First-principles data

trigonal BiMn2O6 (P-31m, #162) by hybrid DFT (HSE06) -> net moment 0.00 μB per atom
MnP-type platinum monosilicide(210) surface by DFT-LDA -> surface energy 1.57 J/m²